First-principles data

crystal; space group; system; method; remark; smallest-magnitude principal value of the ¹⁷O hyperfine tensor [MHz]; intermediate-magnitude principal value of the ¹⁷O hyperfine tensor [MHz]; principal component of A(¹⁷O) with the largest absolute value [MHz]; core-polarization contribution to the ¹⁷O isotropic hyperfine coupling constant [MHz]
monoclinic HZO; No. 7; N interstitial, polar orthorhombic phase, Hf and Zr in alternate (001) planes, charge 0, spin 1/2, about C1 symmetry, nucleus: O with 1 N at 1.34 Å, 2 Zr at 2.10 to 2.16 Å and 1 Hf at 2.74 Å, 1.34 Å from the atom with the most spin; HSE06; -; 13.1; 16.4; -87.0; 27.1
alpha-Al2O3; R-3c; Fe on Al's site, charge +1, spin 1, about C1 symmetry, nucleus: O with 3 Al at 1.88 to 2.01 Å and 1 Fe at 1.92 Å, 1.92 Å from the atom with the most spin; HSE06; -; -1.33; -6.23; 7.11; -2.23
quartz-type germanium dioxide; -; H interstitial, charge 0, spin 1/2, about C1 symmetry, nucleus: O with 2 Ge at 1.74 to 1.82 Å, 1.82 Å from the atom with the most spin; HSE06; this charge is never the stable one; -46.6; -48.2; -133; 23.3
beta-gallium oxide; -; H–Mg complex (H_i–Mg_Ga), charge +1, spin 1/2, on the Ga site with 6 O at a mean 2.00 Å, about C1 symmetry, nucleus: O with 3 Ga at 1.85 to 1.93 Å, 2.77 Å from the atom with the most spin; HSE06; -; 1.11; 1.26; -15.3; 4.28
alpha-quartz SiO2; P3221; Au on Si's site, charge +1, spin 1, about C1 symmetry, nucleus: O with 1 Si at 1.67 Å and 1 Au at 1.89 Å, 1.89 Å from the atom with the most spin, mean of 2 alike; HSE06; -; 22.0; 26.2; -66.3; 25.0
monoclinic zirconia; No. 14; Fe incorporated on the Zr sublattice, charge +1, spin 5/2, about C1 symmetry, nucleus: O with 1 Fe at 1.87 Å and 2 Zr at 2.11 Å, 1.87 Å from the atom with the most spin; HSE06; -; -3.42; 4.30; -9.73; -0.43
monoclinic IGZO; No. 10; N–N complex (N_O–N_O), Ga and Zn ordered in rows, charge +3, spin 1/2, on the O site with 2 Ga and 2 Zn at a mean 1.99 Å and the O site with 1 Ga and 3 In at a mean 2.15 Å, about Cs symmetry, nucleus: O with 2 Ga at 1.83 to 1.89 Å and 2 Zn at 2.12 to 2.13 Å, 4.02 Å from the atom with the most spin; HSE06; -; -1.54; -1.60; -10.2; 2.27
monoclinic hafnium oxide; -; Ti interstitial, charge -1, spin 1/2, about C1 symmetry, nucleus: O with 1 Ti at 2.15 Å and 4 Hf at 2.15 to 2.27 Å, 2.15 Å from the atom with the most spin; HSE06; -; -8.48; -9.04; -10.5; -0.18
zinc oxide; -; Ag incorporated on the Zn sublattice, charge +1, spin 1, about Cs symmetry, nucleus: O with 3 Zn at 1.95 to 2.00 Å and 1 Ag at 2.09 Å, 2.09 Å from the atom with the most spin, mean of 2 alike; HSE06; -; -2.02; 4.87; -38.4; 14.2
magnesium oxide; -; C incorporated on the O sublattice, charge +3, spin 1/2, about Cs symmetry, nucleus: O with 1 C at 1.43 Å and 5 Mg at 2.11 to 2.41 Å, 1.43 Å from the atom with the most spin, mean of 2 alike; HSE06; this charge is never the stable one; 2.20; 4.58; -50.8; 13.3
bixbyite indium oxide; -; S incorporated on the O sublattice, charge +3, spin 1/2, about C1 symmetry, nucleus: O with 4 In at 2.07 to 2.31 Å, 3.26 Å from the atom with the most spin; HSE06; this charge is never the stable one; 3.85; 4.00; -25.1; 8.48
rutile (titanium dioxide); -; Cu incorporated on the Ti sublattice, charge 0, spin 3/2, about C1 symmetry, nucleus: O with 1 Cu at 1.97 Å and 2 Ti at 2.14 to 2.17 Å, 1.97 Å from the atom with the most spin; HSE06; a lower, rearranged state exists; -5.48; 22.6; -111; 45.7
beta-Si3N4; P63/m; B on Si's site next to O on N's site, charge -1, spin 1/2, on the N site with 3 Si at a mean 1.74 Å, about C1 symmetry, nucleus: O with 2 Si at 1.63 to 1.64 Å, part of the defect, 2.71 Å from the atom with the most spin; HSE06; this charge is never the stable one; -6.91; -6.96; -8.50; 0.10